Computed values

| Crystal | Case | Functional | Remark | Result |
|---|---|---|---|---|
| rutile-type TiO2 with 2 substitutional Al on the Ti sublattice and 2 interstitial Li per 8-formula-unit cell | lowest arrangement found, stress-free, space group C2, the ideal rutile cell's axes a ≤ b, single domain at 0 K and fixed strain | r2SCAN+rVV10 with PBEsol's Born charges and ε∞ | this method missed its lab check; undoped rutile TiO2 comes out much too soft | mean static permittivity 37.8; static permittivity along a 29.4; static permittivity along b 30.2; static permittivity along c 53.8 |
| m-phase ZrO2 (P21/c) containing aluminum at 6.25% and tantalum at 6.25% of all cations | clamped to the polar phase's (001) plane at +2% biaxial strain, in its own lowest orientation, one quasi-random Zr28Al2Ta2O64 cell | LDA | not checked against measurements | mean static permittivity (at fixed strain) 19.6; static permittivity normal to the film (at fixed strain, with its long axis in the film's plane and its twofold axis in the film's plane) 22.1; mean optical permittivity 5.24; lowest principal static permittivity (at fixed strain) 16.6; middle principal static permittivity (at fixed strain) 20.1; highest principal static permittivity (at fixed strain) 22.1 |
| polar orthorhombic (Pca21) ZrO2 with Co on 3.12% of the cation sites and compensating vacancies on 1.56% of the O sites | stress-free, one quasi-random Zr31CoO63 cell | r2SCAN+rVV10 | - | mean static permittivity (at fixed strain) 25.0; static permittivity along the long axis a (at fixed strain) 21.3; static permittivity along b (at fixed strain) 26.3; static permittivity along the polar axis c (at fixed strain) 27.5 |
| tin-doped monoclinic ZrO2, S.G. P21/c, 6.25% cation-site doping, 3.12% of O sites vacant and uncompensated | stress-free, one quasi-random Zr30Sn2O62 cell | HSE06 | not checked against measurements | mean static permittivity (at fixed strain) 20.7; mean optical permittivity 4.71; lowest principal static permittivity (at fixed strain) 17.5; middle principal static permittivity (at fixed strain) 21.6; highest principal static permittivity (at fixed strain) 23.1 |
| tetragonal (P42/nmc) Hf0.5Zr0.5O2 with Sr on 3.12% of the cation sites and compensating vacancies on 1.56% of the O sites | stress-free, one quasi-random Zr16Hf15SrO63 cell | LDA | the same calculation in r2SCAN+rVV10 missed its lab check; functionals disagree widely | mean static permittivity (at fixed strain) 50.4; lowest principal static permittivity (at fixed strain) 22.1; middle principal static permittivity (at fixed strain) 56.7; highest principal static permittivity (at fixed strain) 72.5 |
| monoclinic (P21/c) Hf0.5Zr0.5O2 with La on 6.25% of the cation sites, Ti on 3.12% of the cation sites and compensating vacancies on 1.56% of the O sites | stress-free, one quasi-random Zr15Hf14La2TiO63 cell | LDA | - | mean static permittivity (at fixed strain) 19.3; lowest principal static permittivity (at fixed strain) 16.4; middle principal static permittivity (at fixed strain) 19.8; highest principal static permittivity (at fixed strain) 21.8 |
| polar orthorhombic (space group No. 29) HfO2 co-substituted with Al (12.5% of cation sites) and Si (6.25% of cation sites) plus compensating O-site vacancies (3.12% of O sites) | stress-free, one quasi-random Hf26Al4Si2O62 cell | PBEsol | - | mean static permittivity (at fixed strain) 24.1; static permittivity along the long axis a (at fixed strain) 18.8; static permittivity along b (at fixed strain) 25.6; static permittivity along the polar axis c (at fixed strain) 27.9 |
| Si-doped t-Hf0.5Zr0.5O2 (P42/nmc) with 6.25% cation substitution and 3.12% of O sites vacant, the vacancies left uncompensated | stress-free, one quasi-random Hf15Zr15Si2O62 cell | r2SCAN+rVV10 | this method missed its lab check; the tetragonal cell is distorted, and is tetragonal only on average | mean static permittivity (at fixed strain) 33.5; lowest principal static permittivity (at fixed strain) 19.0; middle principal static permittivity (at fixed strain) 34.8; highest principal static permittivity (at fixed strain) 46.8 |
| P42/nmc tetragonal HfO2, Tb on 12.5% of cation sites, compensating O vacancies on 3.12% of O sites | stress-free, one quasi-random Hf28Tb4O62 cell | LDA | the same calculation in r2SCAN+rVV10 missed its lab check; the tetragonal cell is distorted, and is tetragonal only on average; the cell is held, and may deform if free | mean static permittivity (at fixed strain) 32.3; lowest principal static permittivity (at fixed strain) 29.3; middle principal static permittivity (at fixed strain) 31.0; highest principal static permittivity (at fixed strain) 36.5 |
| monoclinic (P21/c) ZrO2 with Ga on 3.12% of the cation sites and Ta on 3.12% of the cation sites | stress-free, one quasi-random Zr30GaTaO64 cell | PBEsol | - | mean static permittivity (at fixed strain) 20.9; lowest principal static permittivity (at fixed strain) 17.2; middle principal static permittivity (at fixed strain) 21.8; highest principal static permittivity (at fixed strain) 23.8 |
| Hf0.5Zr0.5O2:Ce (6.25 cat%) in the monoclinic P21/c phase | clamped to the polar phase's (111) plane at +1% biaxial strain, in its own lowest orientation, one quasi-random Hf15Zr15Ce2O64 cell | PBEsol | not checked against measurements | mean static permittivity (at fixed strain) 21.8; static permittivity normal to the film (at fixed strain, with its long axis at about 55° to the film's normal, its twofold axis at about 55° to the film's normal and the normal within its obtuse angle) 23.0; mean optical permittivity 5.49; lowest principal static permittivity (at fixed strain) 19.0; middle principal static permittivity (at fixed strain) 22.4; highest principal static permittivity (at fixed strain) 23.9 |
| polar orthorhombic Hf0.5Zr0.5O2 (space group 29) with cation-site Ba at 3.12% and compensating O vacancies on 1.56% of the O sublattice | (111) film at -1% biaxial strain, one quasi-random Zr16Hf15BaO63 cell | r2SCAN+rVV10 | not checked against measurements | mean static permittivity (at fixed strain) 22.6; static permittivity normal to the film (at fixed strain) 23.3; mean optical permittivity 4.89; static permittivity along the long axis a (at fixed strain) 19.9; static permittivity along b (at fixed strain) 23.4; static permittivity along the polar axis c (at fixed strain) 24.4 |
| yttrium-doped monoclinic ZrO2 (P21/c) with a dopant cation fraction of 6.25%, compensating oxygen vacancies at a site fraction of 1.56% and the dopants filling neighboring cation planes one by one along the polar phase's c direction | stress-free, Zr30Y2O63 cell | HSE06 | - | mean static permittivity (at fixed strain) 19.0; mean optical permittivity 4.43; lowest principal static permittivity (at fixed strain) 16.4; middle principal static permittivity (at fixed strain) 19.4; highest principal static permittivity (at fixed strain) 21.1 |
| coherent rutile TiO2/SnO2 multilayer with periodic (101) stacking | 1 and 1 cation planes in turn, stress-free, space group Pc, the ideal rutile cell's axes, single domain at 0 K and fixed strain | r2SCAN+rVV10 with PBEsol's Born charges and ε∞ | this method missed its lab check; the cell is polar, so this may be a frozen ferroelectric's response; undoped rutile TiO2 comes out much too soft | mean static permittivity 43.7; static permittivity normal to the layers 22.9; static permittivity along a 43.2; static permittivity along b 58.1; static permittivity along c 29.8 |
| 8-formula-unit SrHfO3 perovskite supercell with 1 Nb substituted for Hf and 1 N for O | lowest arrangement found, stress-free, space group P1, pseudocubic axes a ≤ b ≤ c, single domain at 0 K and fixed strain | PBEsol | the same calculation in r2SCAN+rVV10 missed its lab check; the cell is polar, so this may be a frozen ferroelectric's response | mean static permittivity 33.9; static permittivity along a 36.3; static permittivity along b 34.0; static permittivity along c 31.3 |
| P42/nmc tetragonal Hf0.5Zr0.5O2, La on 6.25% of cation sites, compensating O vacancies on 1.56% of O sites | clamped to the polar phase's (111) plane at +2% biaxial strain, in its own lowest orientation, one quasi-random Hf15Zr15La2O63 cell | r2SCAN+rVV10 | this method missed its lab check; the tetragonal cell is distorted, and is tetragonal only on average | mean static permittivity (at fixed strain) 39.3; static permittivity normal to the film (at fixed strain, with its fourfold axis at about 55° to the film's normal) 34.0; lowest principal static permittivity (at fixed strain) 21.3; middle principal static permittivity (at fixed strain) 38.6; highest principal static permittivity (at fixed strain) 57.9 |